Simulation summary

## HfAg2 [P6/mmm]
N12 results
Debye temperature from elastic constants: 255.8 K

## Cs2PdH6 [Fm-3m]
MS1 results
hole conductivity effective mass (directional harmonic mean): 2.317 m0

## Mg2HgZn3Se6 [P3m1]
HSE results
theoretical direct band gap: 1.420 eV
hole conductivity effective mass (directional harmonic mean): 0.392 m0

## Ti2PtPd [Cmmm]
GGA-PBEsol results
volume: 14.9 Å³ per atom

## ordered Cd0.875Zn0.125Se [P3m1]
GGA-PBEsol results
theoretical direct band gap: 0.541 eV

## Ca4As2HI [R-3m]
PBEsol+D3 results
lowest zone-center optical phonon frequency (negative if imaginary): 61.35 cm-1

## SrMgCo2Si2 [P-3m1]
PET-OMat-S (machine-learned potential) results
formation energy from the elements: -0.39 eV atom⁻¹

## SrZrO2S [P4mm]
GGA-PBEsol results
bulk elastic modulus: 93 GPa

## ordered Cd0.6Zn0.4Se0.8Te0.2 [Cm], pressure: 4 GPa
HISS results
theoretical direct band gap: 2.097 eV

## tantalum arsenide [I41md], [001]–[110] shear strain: +3%
HSE results
strain energy per atom: 4.082 meV atom⁻¹
shear stress: 2.738 GPa

## Ge5C3 [Cm], (001) in-plane biaxial strain of +2%, no out-of-plane cell relaxation
PET-OMat-S (machine-learned potential) results
strain energy per atom: 8.984 meV atom⁻¹
avg. in-plane stress (+ = tension): 4.688 GPa

## RbKLiRhH6 [P3m1]
GGA-PBEsol results
elastic tensor component C33: 63.07 GPa
elastic tensor component C44: 4.98 GPa
Poisson's ratio νH in the Hill approximation: 0.242
longitudinal sound speed in the polycrystalline material: 3.364 km s⁻¹
speed of sound (shear waves, polycrystal): 1.963 km s⁻¹
Debye temperature from elastic constants: 267.3 K

## YCuInGa4 [P4/mmm]
GGA-PBEsol results
formation energy from the elements: -0.33 eV atom⁻¹

## AgTlGeBr6 [P312]
HSE results
Debye temperature from elastic constants: 97.15 K

## Nb2Re3 [C2/m]
r²SCAN results
volume: 15.9 Å³ per atom

## Li2GeS3 [Cc]
r²SCAN results
electron band mass: 1.25 m0

## Ba2ZrPdO6 [Fm-3m]
HSE results
theoretical direct band gap: 2.804 eV

## Y2AsTe [R-3m], on the lattice of Sc2AsTe
optB88-vdW results
theoretical bandgap energy: 0.00 eV

## chalcopyrite silver aluminum sulfide, (001) in-plane biaxial strain of +2.4%, no out-of-plane cell relaxation
PET-OMAD-S (machine-learned potential) results
remark: without LO-TO splitting
highest Γ-point phonon frequency: 401 cm-1

## Nb3ZrS5Te3 [P3m1]
MACE-MPA-0 (machine-learned potential) results
remark: doubtful: it includes the strain energy of another functional's geometry
formation energy from the elements: -0.86 eV atom⁻¹

## SnGe3Te4 [Pm-3m]
revPBE0 results
volume: 28.2 Å³ per atom

## Sr6S5Se [C2/m], +1.5% biaxial strain in the (001) plane
r²SCAN results
lowest zone-center optical phonon frequency (negative if imaginary): 93.80 cm-1

## LiCuS [P63/mmc]
r²SCAN results
theoretical bandgap energy: 1.31 eV
experiment: LiCuS (phase not stated): optical gap 2.5 eV (assuming forbidden direct transition, sputtered film, optical transmission and reflection)

## Ag3InSb2 [I4/mmm]
rev-vdW-DF2 results
remark: doubtful
electronic density of states near the Fermi level (within about 0.2 eV): 0.384 states/eV per atom

## PbZn4Se5 [Imm2]
r²SCAN results
electron band mass: 0.70 m0

## InGaSe3 [Cmc21]
rVV10 results
formation energy from the elements: -0.51 eV atom⁻¹

## Ti2MoPd [P4/mmm]
r²SCAN results
formation energy from the elements: -0.44 eV atom⁻¹

## Cd2Zn5Se7 [R3m]
r²SCAN results
lowest zone-center optical phonon frequency (negative if imaginary): 23.48 cm-1
orientation-averaged phonon thermal conductivity at 300 K: 5.804 W m-1 K-1
basal-plane (⊥ c) lattice thermal conductivity at T = 300 K: 6.572 W m-1 K-1
lattice thermal conductivity κL along c at 300 K: 4.268 W m-1 K-1
isotopically pure lattice thermal conductivity κ_pure at 300 K, averaged over x, y and z: 6.000 W m-1 K-1

## ZrAgGa5 [P4/mmm]
GGA-PBEsol results
bulk elastic modulus: 88 GPa

## Na2AuBr [Fm-3m]
r²SCAN results
formation energy from the elements: -0.91 eV atom⁻¹

## Al6PSb5 [Pmm2]
DFT-LDA results
remark: doubtful: it includes the strain energy of another functional's geometry
formation energy from the elements: -0.24 eV atom⁻¹

## anticotunnite lithium oxide, +1.2% equibiaxial strain in (001)
r²SCAN results
strain energy per atom: 1.284 meV atom⁻¹
avg. in-plane stress (+ = tension): 2.215 GPa